{"compound": "Pb2FeIF6", "space_group": "P321", "method": "r2SCAN meta-GGA", "magnetisation μ_0M computed with the r²SCAN functional [T]": 0.00}
{"compound": "Lu₂MnO₂I₄", "space_group": "P-4m2", "method": "r2SCAN meta-GGA", "magnetisation μ_0M computed with the r²SCAN functional [T]": 0.00}